With r2SCAN with a full core hole, we obtain for an O atom (neighbours Ga at 1.99 Å (which has 5 O), In at 2.12 Å (6 O), In at 2.19 Å (6 O), In at 2.19 Å (6 O)) in a-InGaZnO$_{4}$ (pristine, quenched model 6, 1 eV broadening, energies calibrated against the measured ZnO peak) (remark: such values missed their lab check; a learned potential made the glass) an onset energy of the oxygen K-edge NEXAFS spectrum at the 0.25 Mb level of 532.30 eV, an intensity-weighted mean energy of the O K-edge absorption (528–548 eV) of 538.61 eV, an E$_{peak}$ (O K-edge XAS, peak 1 of 3) of 534.3 eV, an energy of the 2nd of 3 peaks in the O K-edge XANES of 538.0 eV and an O K-edge XANES peak position (peak 3 of 3) of 540.0 eV.